First-principles data

According to r2SCAN, Mg2Ru in P-62m has a ρ of 5.10 g cm⁻³, a cohesive energy of the solid of 3.13 eV per atom and a D(E_F) of 0.619 per eV per atom.

According to r2SCAN+rVV10, La2ON in I41/amd has a net magnetic moment μ of 0.00 μB/atom.

At the HSE06+D3 level, Mg5TeSe4 in R3m shows a net magnetic moment μ of 0.00 μB/atom.

At the r2SCAN level, RbNb4O10 in P-1 shows an E_form of -2.81 eV per atom.

According to r2SCAN, Hf7TeO16 in P1 has a calculated bandgap of 3.43 eV.

At the r2SCAN level, LiPt2Ga in P4/mmm shows an E_form of -0.77 eV per atom.

At the r2SCAN level, an orthorhombic CaVO3(110) slab (remark: perhaps lowered by a distortion) shows a surface energy σ of 1.05 J/m².

According to r2SCAN, In2Se3 in R3m has a net magnetic moment μ of 0.00 μB/atom.

According to HSE06, CsY2CuTe2Se2 in P3m1 has a calculated bandgap of 1.18 eV.

According to r2SCAN, Ac2O3 in Pbcn has an E_form of -3.54 eV per atom.

At the r2SCAN level, HfNb15V15WO80 in Pm shows an average volume per atom of 16.6 Å³/atom.

According to HSEsol, Cu16Zn8Sn8PTe7Se23Br in Cm has an E_form of -0.45 eV per atom.

According to r2SCAN, GaTaO4 in Cmmm has a net magnetic moment μ of 0.00 μB/atom.

At the HSEsol level, CaTa2O4 in Pbcm shows an E_form of -2.85 eV per atom.

At the r2SCAN level, NaMo3B8 in C2/m shows an average volume per atom of 8.8 Å³/atom.

According to HSE06, CuZn4AlS6 in P21 has a calculated bandgap of 3.08 eV.

At the r2SCAN+rVV10 level, LiNiBi in P63/mmc shows an average volume per atom of 16.8 Å³/atom.

According to r2SCAN, Sc2Mg2Zr4Nb2Al9 in P-6m2 has an E_form of -0.44 eV per atom.

According to r2SCAN, the (001) surface of HfZrFe2Ru2Si2 in P-4m2 (no spin) (remark: may be polar) has a surface energy σ of 2.66 J/m².

At the r2SCAN+U level, BaSr11Fe8O24 in Cm shows a ρ of 5.22 g cm⁻³ and a ΔE vs. competing phases of 3 meV/atom.

According to r2SCAN, CaCu5-type YCu5 has a bulk elastic modulus of 124 GPa.

According to an optimally tuned hybrid (PBE-based), K2ZnH2Te in Pmmn has a tuned short-range Hartree–Fock exchange fraction of 39.8 % and a position variance ⟨r²⟩ − ⟨r⟩² of the tuning Wannier function of 2.85 Å².

At the r2SCAN level, La2Th2Ge3 in I213 shows an average volume per atom of 28.0 Å³/atom.

According to r2SCAN+D4, AlGeTe in P-3m1 has an E_form of -0.31 eV per atom.

According to PBEsol, at the ground state's structure, Cs3Y2I9 in R-3c has an estimated E_C − E_5d(Ce³⁺) of 0.81 eV.

According to PBEsol, Hf2Te in C2/m has a ρ of 10.62 g cm⁻³, a ΔE vs. competing phases of 39 meV/atom and a D(E_F) of 0.73 per eV per atom.

According to r2SCAN+rVV10, PbVO3Cl in Pnma has a ρ of 6.08 g cm⁻³, a ΔE vs. competing phases of -15 meV/atom and a cohesive energy of the solid of 5.12 eV per atom.

At the HSE06 level, TlGaTe2 in I4/mcm shows a calculated bandgap of 0.90 eV. In experiments on it, the band gap is 1.2 eV (indirect).

According to r2SCAN, HfZr2 in P6/mmm has a ρ of 8.84 g cm⁻³, a ΔE vs. competing phases of -19 meV/atom, a cohesive energy of the solid of 5.96 eV per atom and a D(E_F) of 0.67 per eV per atom.

According to r2SCAN+D4, an YNHCl(0001) slab in R-3m has a valence band maximum below the vacuum level of 7.12 eV.

At the HSE06 level, Tl2Zn3S4 in Ibam shows a calculated bandgap of 2.32 eV.

According to HSE06, BaCuAl3Si3O12 in P-3 has a calculated bandgap of 4.04 eV.